crystal	symmetry	case	theory	mean atomic volume [Å³ per atom]
CdHg₃S₄	P-43m	(110) plane strained biaxially by -3%	DFT (r2SCAN)	25.3